the reaction Si2* → 2 Si* on Al/Co-terminated CoAl(110) was studied in harmonic transition-state theory on RPBE//rev-vdW-DF2, where its log₁₀ of the forward rate constant k$_{f}$ (s⁻¹) at 200 °C equals 7.7, its log₁₀ of the forward rate constant k$_{f}$ (s⁻¹) at 300 °C equals 8.6, its log₁₀ of the forward rate constant k$_{f}$ (s⁻¹) at 400 °C equals 9.2 and its 300 °C reverse rate constant per site at unit coverages, log10(k/s⁻¹) equals 8.1. Within r2SCAN+rVV10, HCl on a clean silicon (100) surface, p(2×2) reconstruction with asymmetric (buckled) dimers (coverage 0.85 per nm², reacted: split into Cl (on Si) and H (on Si), 1 Cl-H bond opened) (remark: this method missed its lab check; other products may be lower) is found to have an energy of reactive adsorption from the gas phase, negative for exothermic adsorption of -2.93 eV. the reaction Mo((CH3)3CN)2(N(CH3)2)* → Mo((CH3)3CN)(N(CH3)2)* + (CH3)3CN* on Si-terminated Mo3Si(110) was studied in optB88-vdW//rev-vdW-DF2 (remark: this method puts whole depositions too far uphill), where its energy of reaction with all species adsorbed separately equals -0.58 eV. Within PBEsol on r2SCAN+rVV10 geometries, a T-phase (P42/nmc) HfO$_{2}$ (101) film with 6 layers of metal ions and vacuum on both sides (indexed on a 3.6 × 3.6 × 5.2 Å cell, bare, doped with 1 Ti for Hf per 45 Å² cell, dopants in the outermost cation layer) (remark: the same calculation in r2SCAN+rVV10 missed its lab check; includes the doped film's leaving its phase) is found to have a ΔE$_{seg}$(Ti) referenced to the slab centre (favourable if < 0) of -0.838 eV per Ti. An O atom (bonded to 1 Ga and 2 Zn; 2.60 Å from the defect) at an O vacancy holding two H (charge 0; as two H on metals; the missing O was bonded to 2 In and 2 Zn; nearest metals Zn at 1.8 Å, In at 2.2 Å, In at 2.4 Å, Zn at 3.0 Å and Ga at 3.4 Å) in amorphous In-Ga-Zn oxide (In:Ga:Zn = 1:1:2) was studied in LAK on r2SCAN geometries (remark: such values missed their lab check; a learned potential made the glass; the sign means little, as η is near 1), where its C_Q (e²qQ/h) of ¹⁷O equals -3.29 MHz. Intact adsorbed AlEt3 on bare NiAl(110) (coverage 1.08 per nm²) was studied in r2SCAN on r2SCAN+rVV10 geometries, where its Φ (with adsorbate) equals 4.52 eV. an isolated pair of neutral Na and Hf atoms (lowest electronic state found, the interaction energy over the bare nuclei's repulsion) was studied in scalar-relativistic r2SCAN (remark: not checked against measurements), where its Coulomb screening function at an internuclear distance of 0.25 Å equals 0.166, its Coulomb screening function at an internuclear distance of 0.3 Å equals 0.127, its Coulomb screening function at an internuclear distance of 0.35 Å equals 0.0984, its Coulomb screening function at an internuclear distance of 0.4 Å equals 0.0776, its Coulomb screening function at an internuclear distance of 0.45 Å equals 0.0622 and its Coulomb screening function at an internuclear distance of 0.5 Å equals 0.0503. dissociation of adsorbed (CH$_{3}$)$_{3}$CNH into (CH$_{3}$)$_{3}$CN* and H* on Si-terminated t-WSi$_{2}$(112) (tetragonal) was studied in harmonic transition-state theory on optB88-vdW//rev-vdW-DF2 (remark: the same calculation in rev-vdW-DF2 missed its lab check on barriers), where its log₁₀ of the forward rate constant k$_{f}$ (s⁻¹) at 200 °C equals -2.5, its log₁₀ of the forward rate constant k$_{f}$ (s⁻¹) at 300 °C equals 0.1, its log₁₀ of the forward rate constant k$_{f}$ (s⁻¹) at 400 °C equals 1.9 and its 300 °C reverse rate constant per site at unit coverages, log10(k/s⁻¹) equals -0.9. interstitial molecular O$_{2}$ in amorphous In-Ga-Zn-O with In:Ga:Zn of 5:1:6 (at a site beside a void where it rests at charge 0 as a triplet O2 molecule, with O bonded to Zn at 2.33 Å, and O bonded to In at 2.56 Å, Fermi level at the conduction band minimum, against O2 gas) was studied in DD-PBE0 (remark: a learned potential made the glass; not checked against measurements, and a related check on crystals missed; without dispersion; one site in one model), where its formation energy in charge state 0 equals 1.50 eV and its formation energy in charge state -2 equals -0.16 eV. Nb adatom on free-standing 1L 1H-WSe$_{2}$ with one V_W point defect (at its most stable site) was studied in r2SCAN+rVV10 (remark: the spin state depends on the k-mesh), where its atomic moment of niobium by Hirshfeld analysis equals 0.07 Bohr magnetons and its N↑ − N↓ equals 1 Bohr magnetons. Within RPBE//rev-vdW-DF2, C$_{2}$H$_{2}$ on Si-terminated C54-TiSi$_{2}$(111) (remark: the same calculation in rev-vdW-DF2 missed its lab check on binding energies) is found to have a Gibbs adsorption energy within the harmonic approximation at 200 °C and 10 Pa of -0.56 eV, a Gibbs adsorption energy within the harmonic approximation at 300 °C and 10 Pa of -0.30 eV and a Gibbs adsorption energy within the harmonic approximation at 400 °C and 10 Pa of -0.04 eV. Within r2SCAN ΔSCF on r2SCAN+rVV10 geometries, a C atom (in C6H10; bonded to 2 H and 2 C; one of 2 alike) of reacted 3-hexyne (turned into C7H13 (with CH3 from the slab, on Si)) on TMS-functionalized α-cristobalite SiO$_{2}$(101) with 2.4 O-TMS and 2.4 OH per nm² (surface concentration Γ = 0.61 nm⁻²) (remark: its lab check passed, but had no case like this; one of several forms of this termination; other products may be lower) is found to have a C 1s BE (vs. E$_{vac}$ of the adsorbate-free surface, one-point calibration to experiment) of 289.16 eV. the gas-phase dissociation AlCl2(dmae) → AlCl2 + dmae (dmae: 2-dimethylaminoethoxo) was studied in r2SCAN-D4//ωB97X-D3(BJ) (remark: not checked against measurements), where its bond cleavage energy at 0 K equals 5.66 eV. Within r2SCAN-D4//ωB97X-D3(BJ), the gas-phase abstraction WH2Cp2 + CH3 → WHCp2 + CH4 (remark: the same calculation in ωB97M-V missed its lab check on transition metals' reaction enthalpies; strong spin-orbit coupling is left out) is found to have an enthalpy of reaction at 298 K of -119.0 kJ mol⁻¹. Within optB88-vdW//rev-vdW-DF2, the reaction Ru(C2H5)Cp(CO)2* → Ru(cyclo[CCHCHCHCH])(C2H5)(CO)2* + H* on Ru(10-11) (remark: this method puts whole depositions too far uphill; a ligand is bound by another atom than usual; a pose with a barely broken bond is lower) is found to have an energy of reaction with all species adsorbed separately of -1.20 eV. NH on amorphous Al$_{2}$O$_{3}$ with 7.2 OH/nm² (coverage 0.90 × 10¹⁴ cm⁻², molecular state) was studied in r2SCAN+rVV10 (remark: one small patch, and a learned potential made the glass; the surface is metastable, as it has a lower form; at best metastable, as a reacted form is lower in r2SCAN+rVV10; a bond of the surface opens), where its deformation energy of the surface equals 2.57 eV, its adsorbate strain energy (distortion/interaction analysis) equals 0.02 eV, its interaction energy between the distorted adsorbate and distorted surface equals -3.89 eV, its ΔE$_{c}$,nl on adsorption (nonlocal dispersion term) equals -0.09 eV, its change in zero-point energy upon adsorption equals 0.23 eV and its top harmonic vibrational wavenumber of the adsorbate equals 3548 cm⁻¹.